First-principles data

compound & space group & system & method & remark & result \\
\hline
glassy TiSi$_{2}$O$_{6}$ & - & one CH4 molecule & r2SCAN on r2SCAN+rVV10 geometries & not checked against measurements; a learned potential made the glass; in some cells a lower path may be missing, or counted from a lower form of the glass & migration barrier from the lowest-energy site to the highest saddle point on the most favorable path through the glass, median across 5 simulation cells 1.94 eV \\
amorphous In-Ga-Zn oxide (In:Ga:Zn = 2:1:2) & - & In atom (bonded to 4 O; 3.58 Å from the defect) at an O vacancy with one H 2.2 Å away (charge -1; as H on metal; the missing O was bonded to 2 In and 1 Zn; the metals nearest to the vacant site are Zn at 1.7 Å, In at 2.0 Å, In at 2.4 Å, Zn at 2.9 Å and Ga at 3.5 Å) & r²SCAN & not checked against measurements; a learned potential made the glass; metals trap two of the electrons, and in HSE06 such forms are almost never as stable as charge +1; without the cell's charged background, about 0.2 eV higher per unit of positive charge; with the core hole its sign may differ & initial-state indium 1s core-electron binding energy minus its mean value in the film without defects 0.07 eV; initial-state chemical shift of the In 1s XPS binding energy from the same atom's defect-free value 0.39 eV \\
Si(110) covered with hydrogen except at the reacting site & - & band of the symmetric Ge-B stretch of BH2 bonded to two Ge (one mode per cell) at the reacting site after the step B2H6(g) → BH3* + BH3(g) (at two bonded surface atoms (bare Ge and bare Ge)), in-plane cell area of 1.3 nm² & GGA-PBEsol & the product may have lower forms & average bond length for the stretching mode 2.181 Å \\
amorphous Ga-Zn oxide (Ga:Zn = 1:2) & - & O atom (neighbours Ga at 1.86 Å (which has 4 O), Zn at 1.88 Å (4 O), Zn at 2.00 Å (4 O)), defect-free, quenched sample 2, 1 eV broadening, energy scale calibrated to ZnO's measured peak & r2SCAN with half a core hole & not checked against measurements; a learned potential made the glass & O K-edge absorption intensity at the top of peak 1 of 2 (as a cross section) 1.31 Mb; O K-edge XAS intensity at the top of peak 2 of 2 (as a cross section) 0.54 Mb \\
Mo_Ni at the NiAl(110)/α-quartz SiO$_{2}$(0001) coincidence interface with O-terminated SiO$_{2}$ & - & 1.74 nm² of interface per solute atom, surface cell ratio 15:8, relative rotation 30°, residual SiO$_{2}$ strain 2.9% / 0.8% & GGA-PBEsol & not checked against measurements; an idealized interface, with no sites tried inside the SiO2; the partner has distorted & impurity segregation energy at the most favourable site with respect to a substitutional lattice site in bulk NiAl (negative = exothermic) -0.92 eV \\
the reactant complex of the gas-phase insertion Ta(CH3)3Cl2 + SiCl2 → Ta(SiCl3)(CH3)3Cl & - & singlet & PBE0-D3(BJ)//ωB97X-D3(BJ) & not checked against measurements & ΔH_298 with respect to the isolated reactants -19.3 kJ mol⁻¹ \\
hafnium orthosilicate & I4$_{1}$/amd, no. 141 & vacancy–aluminum complex (V$_{\mathrm{O}}$–Al$_{\mathrm{Si}}$), most stable geometry for each charge state & HSE & not checked against measurements & defect relaxation volume for q = 0 1.6 Å3 \\
amorphous indium gallium zinc oxide with an atomic ratio of In:Ga:Zn = 3:1:1 & - & H atom (of a hydroxyl; nearest O at 0.975 and 1.97 Å; its O has Ga at 1.88 Å (which has 4 O), Ga at 2.02 Å (5 O)) at interstitial H (charge -1; as a hydroxyl; nearest metals Ga at 2.4 Å, Ga at 2.4 Å, In at 3.0 Å, In at 3.0 Å and Zn at 3.3 Å) & r²SCAN & such values missed their lab check, which had only other elements; a learned potential made the glass; metals trap two of the electrons, and in HSE06 such forms are almost never as stable as charge +1; includes a lasting rearrangement of the glass & nuclear quadrupole coupling constant C_Q of ²H 0.260 MHz; EFG asymmetry parameter η 0.10 \\
amorphous In-Ga-Zn oxide (In:Ga:Zn = 2:1:3) & - & O atom (bonded to 1 In, 1 Ga and 2 Zn; 2.69 Å from the defect) at an O vacancy holding two H (charge 0; as two H on metals; the missing O was bonded to 3 In and 1 Zn; nearest metals In at 2.0 Å, Zn at 2.3 Å, In at 2.5 Å, In at 2.5 Å and Zn at 2.6 Å) & LAK on r2SCAN geometries & such values missed their lab check; a learned potential made the glass & ¹⁷O quadrupole coupling C_Q (eQV_zz/h) -2.43 MHz \\
interstitial H near the interface of SiO$_{2}$ on Si$_{0.75}$Ge$_{0.25}$(110) strained to Si & - & 0.3 Å into the Si0.75Ge0.25 from interface 1, bonded to 2 Si at charge +1, bonded to 1 Si at charge -1, Fermi level at the VBM of Si0.75Ge0.25, against H2 molecules & HSE & one site in one model; its rebonding leaves an atom further out short of a bond; not checked against measurements & formation energy of the 0 charge state 1.53 eV \\
(110) surface of MgF$_{2}$ & - & ligand transfer F* + TiCl4 → Cl* + TiFCl3, which hands Cl to a top Mg atom (originally bonded to 5 F), surface area of 1.58 nm² per cell & RPBE//r2SCAN+rVV10 & not checked against measurements; the ligand ends on another atom & overall reaction energy, separated reactants to separated products 0.28 eV \\
antipolar Pbca-HfO$_{2}$ with 12.5% of the host cations replaced by cerium & - & Hf$_{28}$Ce$_{4}$O$_{64}$ SQS supercell, one configuration, matched to the polar phase's (111) plane at -2% biaxial strain, own lowest-energy orientation & HSE06 on r2SCAN+rVV10 geometries & not checked against measurements & total energy difference with respect to the Pca2_1 ferroelectric film -9.8 meV per formula unit \\
the reaction Al(CH3)2* + Ti(CH3)Cl3* → Al(CH3)2Cl* + Ti(CH3)Cl2* on Al-terminated Al3Ti(110) & - & - & RPBE//rev-vdW-DF2 & this method puts whole depositions too far uphill; an adsorbate has partly split & ΔE$_{r}$ (each adsorbed species calculated separately) 0.39 eV \\
SiO$_{2}$(101) (α-cristobalite), 4.9 nm⁻² single silanols + 2.5 nm⁻² added HF & - & one impact of a neutral 50 eV Ar atom, perpendicular impact, aimed 1.30 Å laterally from an O atom 1.1 Å beneath the top and 0.26 Å from a Si atom 2.1 Å beneath the top, 0 K slab, at the instant of greatest force on the projectile & r2SCAN molecular dynamics & one trajectory, not a mean & force experienced by the projectile 69.9 eV/Å; projectile–nearest Si distance 1.42 Å; vertical distance of the projectile below the host's top atom (negative above it) 0.93 Å; projectile kinetic energy 10.23 eV \\
single Zr adatom at a square-microfacet (A-type) step on the Re(0001) surface & - & - & transition-state theory on PBEsol with r2SCAN+rVV10's prefactor & the same calculation in r2SCAN+rVV10 missed its lab check on barriers & hopping rate per path for step descent at 25 °C 0.088 s⁻¹; hopping rate per path for step descent at 100 °C 44 s⁻¹; hopping rate per path for step descent at 250 °C 52000 s⁻¹; hopping rate per path for step descent at 400 °C 2.6e+06 s⁻¹ \\
monoclinic ZrO2 & P21/c & C on O's site next to Nb on Zr's site, charge -2, at a 4-fold site of O, C1 symmetry, atom: the defect's C, with 1 Nb, 3 Zr and 2 O as neighbours & HSE06 at r2SCAN's lattice & - & highest local vibrational mode (LVM) frequency with only this atom allowed to move 765 cm-1 \\